Fe6Ga2B (space group P-62m) | PBEsol | a: 6.341 Å | lattice parameter c: 2.844 Å | density ρ: 8.138 g/cm^3 | average nearest-neighbor distance: 2.246 Å | average distance between Ga and its 9 nearest neighbours: 2.468 Å
LaBiO3(100) slab (space group Pnma), d_slab = 9.7 Å | r2SCAN | IP: 5.5 eV
ZrMo2SiC4(11-20) slab (space group P3m1), d_slab = 8.5 Å | PBEsol | density of electronic states g(E) within roughly 0.2 eV on either side of the Fermi level: 0.471 states/eV per atom
Ni7Sn8 (space group P2/m) | BEEF-vdW | density of electronic states g(E) within roughly 0.4 eV on either side of the Fermi level: 0.423 states/eV per atom